First-principles data

At the r²SCAN+rVV10 level, the band of the antisymmetric C-H stretch of CH2 bonded to C and N (mixed with the antisymmetric C-H stretch of CH3 bonded to N; the lower in wavenumber of 2 such; one mode per cell) at the reacting site after the step Hf(NEtMe)4 → Hf(NEtMe)3* + NEtMe* on bare α-quartz SiO2(0001), closed by siloxane bridges (1.4 nm² cell) (remark: such values missed their lab check in r2SCAN+rVV10; the product may have lower forms) shows a harmonic wavenumber of 2984 cm-1, an anharmonic wavenumber (Morse estimate) of 2850 cm-1 and a harmonic wavenumber with D in place of H of 2210 cm-1.